Computed values

[r2SCAN] Mn3AgN (P-4m2), neutral N-on-Ag antisite, 30-atom cell: near-Fermi-level density of states (DOS, window half-width ≈ 0.4 eV) = 0.470 states/eV per atom, total spin moment m_s of the cell = 0.071 μ_B, maximum local spin moment = 3.587 μ_B
[r2SCAN] C38-type MnAlGe, indium at the aluminum position (InAl), sublattice concentration 1/8: near-Fermi-level density of states (DOS, window half-width ≈ 0.4 eV) = 0.380 states/eV per atom, electron spin polarization in an energy window around E_F = 23.87 %, total spin moment m_s of the cell = 19.39 μ_B, maximum local spin moment = 2.810 μ_B
[HSE06] TaRe3S4Te4 (R3m), In substituting for Ta, 1 in 4: near-Fermi-level density of states (DOS, window half-width ≈ 0.4 eV) = 0.274 states/eV per atom
[optB88-vdW] CrRu2Sn (R-3m, rhombohedral), vanadium at the chromium position, sublattice concentration 1/8 (remark: doubtful: the average over energy may be far from the value at the Fermi level itself, and can even change the other way): near-Fermi-level density of states (DOS, window half-width ≈ 0.4 eV) = 0.668 states/eV per atom
[LDA] ZrMnRh2 (Fm-3m, cubic): near-Fermi-level density of states (DOS, window half-width ≈ 0.4 eV) = 0.547 states/eV per atom, electron spin polarization in an energy window around E_F = -25.71 %, maximum local spin moment = 3.763 μ_B
[PBEsol] Zr6In2N (Fm-3m, cubic), oxygen at the nitrogen position (ON), sublattice concentration 1/4: near-Fermi-level density of states (DOS, window half-width ≈ 0.4 eV) = 0.955 states/eV per atom
[OFR2] NiAl8 (I4/mmm, tetragonal), gallium at the aluminum position (GaAl) (next to 11 Al and 1 Ni), sublattice concentration 1/24: near-Fermi-level density of states (DOS, window half-width ≈ 0.4 eV) = 0.415 states/eV per atom
[LDA] CaLaAg4Si4 (P4/mmm, tetragonal), antimony at the silicon position (SbSi) (site 1 of 2), sublattice concentration 1/16: near-Fermi-level density of states (DOS, window half-width ≈ 0.4 eV) = 0.261 states/eV per atom
[r2SCAN] Mg2ScCu (P4mm, tetragonal), neutral vacant copper site (VCu), 32 atoms per supercell: near-Fermi-level density of states (DOS, window half-width ≈ 0.4 eV) = 0.599 states/eV per atom
[BEEF-vdW] ZrMoS2Te2 (Cm, monoclinic): near-Fermi-level density of states (DOS, window half-width ≈ 0.4 eV) = 0.639 states/eV per atom
[PBEsol] Ti12PtIn3 (P4/mmm, tetragonal), neutral vacant titanium site (VTi) (site 4 of 5), 32 atoms per supercell: near-Fermi-level density of states (DOS, window half-width ≈ 0.4 eV) = 1.381 states/eV per atom
[PBEsol] Fe3Ni5 (R3m, rhombohedral), aluminum at the nickel position (AlNi) (site 1 of 5), 20% Al-doped: near-Fermi-level density of states (DOS, window half-width ≈ 0.4 eV) = 1.273 states/eV per atom, electron spin polarization in an energy window around E_F = -37.94 %, total spin moment m_s of the cell = 7.935 μ_B, maximum local spin moment = 2.383 μ_B
[r2SCAN] Bi2Te3-type In2Te3, zirconium at the indium position (ZrIn), sublattice concentration 1/14: near-Fermi-level density of states (DOS, window half-width ≈ 0.4 eV) = 0.241 states/eV per atom
[r2SCAN] ZrPd14Au (P4/mmm), neutral Pd vacancy (site 1 of 5), 32-atom cell: near-Fermi-level density of states (DOS, window half-width ≈ 0.4 eV) = 1.091 states/eV per atom
[PBEsol] Nb3Ni2 (I4/mmm, tetragonal): near-Fermi-level density of states (DOS, window half-width ≈ 0.4 eV) = 0.975 states/eV per atom
[HSE06] Hf2S (P63/mmc, hexagonal), indium at the hafnium position (InHf), sublattice concentration 1/16: near-Fermi-level density of states (DOS, window half-width ≈ 0.4 eV) = 0.271 states/eV per atom
[TASK] PdNb2Se6 (C2/m, monoclinic): near-Fermi-level density of states (DOS, window half-width ≈ 0.4 eV) = 0.163 states/eV per atom
[HSE06+D3(BJ)] TaSn3S2Se6 (P3m1), neutral Se vacancy (site 1 of 6), 48-atom cell (remark: doubtful: the average over energy may be far from the value at the Fermi level itself, and can even change the other way): near-Fermi-level density of states (DOS, window half-width ≈ 0.4 eV) = 0.077 states/eV per atom
[r2SCAN] Mg5Zn4Al4 (I4/m, tetragonal): near-Fermi-level density of states (DOS, window half-width ≈ 0.4 eV) = 0.350 states/eV per atom
[OFR2] ZrTiTe2Se2 (P2/m, monoclinic): near-Fermi-level density of states (DOS, window half-width ≈ 0.4 eV) = 0.372 states/eV per atom
[vdW-DF3-opt2] Zr2Si (I4/mcm, tetragonal): near-Fermi-level density of states (DOS, window half-width ≈ 0.4 eV) = 0.619 states/eV per atom
[r2SCAN] RhPt2Zn (Cmmm, orthorhombic), iron at the rhodium position (FeRh), sublattice concentration 1/8: near-Fermi-level density of states (DOS, window half-width ≈ 0.4 eV) = 0.659 states/eV per atom, electron spin polarization in an energy window around E_F = -1.22 %, total spin moment m_s of the cell = 1.737 μ_B, maximum local spin moment = 3.386 μ_B
[r2SCAN] PdNi7GeSi7 (Pm, monoclinic): near-Fermi-level density of states (DOS, window half-width ≈ 0.4 eV) = 0.277 states/eV per atom
[mBEEF] Zr2V3Al (R-3m, rhombohedral): near-Fermi-level density of states (DOS, window half-width ≈ 0.4 eV) = 1.507 states/eV per atom
[PBEsol] Pd5Te (Cmmm), neutral Te vacancy, 36-atom cell: near-Fermi-level density of states (DOS, window half-width ≈ 0.4 eV) = 0.950 states/eV per atom
[r²SCAN+D3(BJ)] V2GaC (P63/mmc), Br substituting for C, 1 in 8: near-Fermi-level density of states (DOS, window half-width ≈ 0.4 eV) = 0.622 states/eV per atom
[PBEsol] Ca2Cu3NiAs4 (P-4m2), neutral Cu-on-Ca antisite, 30-atom cell: near-Fermi-level density of states (DOS, window half-width ≈ 0.4 eV) = 0.388 states/eV per atom
[rVV10] Ti2STe3 (Pm): near-Fermi-level density of states (DOS, window half-width ≈ 0.4 eV) = 0.535 states/eV per atom
[optB88-vdW] HfTiZr2Se2Te6 (P1, triclinic): near-Fermi-level density of states (DOS, window half-width ≈ 0.4 eV) = 0.326 states/eV per atom
[PBEsol] MgVCo2 (P4/mmm, tetragonal), neutral vacant magnesium site (Va(Mg)), 32 atoms per supercell: near-Fermi-level density of states (DOS, window half-width ≈ 0.4 eV) = 0.911 states/eV per atom, electron spin polarization in an energy window around E_F = 11.71 %, total spin moment m_s of the cell = 5.43 μ_B, maximum local spin moment = 0.464 μ_B
[r2SCAN] Mn4N (Pm-3m, cubic), bismuth at the manganese position (BiMn) (12-fold site), 6.25% Bi-doped: near-Fermi-level density of states (DOS, window half-width ≈ 0.4 eV) = 0.761 states/eV per atom, electron spin polarization in an energy window around E_F = 14.32 %, maximum local spin moment = 3.353 μ_B
[optB88-vdW] MgPt2Zn2Ga2 (R-3m, rhombohedral), nickel at the platinum position (NiPt), sublattice concentration 1/8: near-Fermi-level density of states (DOS, window half-width ≈ 0.4 eV) = 0.271 states/eV per atom